First-principles data

amorphous WO$_3$ surface (4.1 OH nm⁻²) representing the native oxide on W compared with the amorphous SiO$_2$ surface (4.1 OH nm⁻²), initial uptake of MoCl5 after the inhibitor butylphosphonic acid (100 Pa; a layer with a one-molecule gap in each cell wherever it stays), 10 Pa precursor partial pressure | transition-state theory on r2SCAN+rVV10 (no better than guessing on published processes) (remark: this method missed its lab check on sticking probabilities; first steps on ideal surfaces, not a film's selectivity; one patch of a glass that a learned potential made; the limits are for a further step that takes 1 s or no time; the slab has a lower form; this approach missed its lab check on selectivity; uptake on oxidised W is rough) | lower-bound log₁₀ uptake-rate ratio, oxidised W/SiO$_2$, at 250 °C: -0.2 | lower-bound log₁₀ uptake-rate ratio, oxidised W/SiO$_2$, at 400 °C: -0.9 | lower-bound log₁₀ uptake-rate ratio, oxidised W/SiO$_2$, at 550 °C: -1.4 | upper limit of log10 of the uptake rate on oxidized W over that on SiO$_2$ at 250 °C: 0.9 | upper limit of log10 of the uptake rate on oxidized W over that on SiO$_2$ at 400 °C: 1.0 | upper limit of log10 of the uptake rate on oxidized W over that on SiO$_2$ at 550 °C: 1.0